Formula; System; Functional; Remark; Lower bound on log10(r_uptake on Cu(111) / r_uptake on SiO2) at 150 °C; Lower bound on log10(r_uptake on Cu(111) / r_uptake on SiO2) at 250 °C; Upper end of the range of log10(rate on Cu(111) / rate on SiO2) for uptake at 150 °C; Upper end of the range of log10(rate on Cu(111) / rate on SiO2) for uptake at 250 °C
bare Cu(111) versus amorphous SiO2 with 4.1 OH per nm²; "initial uptake of tetraisopropoxohafnium after the inhibitor butanethiol (100 Pa; a full layer wherever it stays), precursor at 10 Pa"; transition-state theory on optB88-vdW//r2SCAN+rVV10 (no better than guessing on published processes); "r2SCAN+rVV10 missed its lab check on sticking probabilities; first steps on ideal surfaces, not a film's selectivity; one patch of a glass that a learned potential made; the limits are for a further step that takes 1 s or no time; the slab has a lower form; this approach missed its lab check on selectivity; uptake on Cu(111) is rough"; -36.9; -31.4; -25.7; -22.3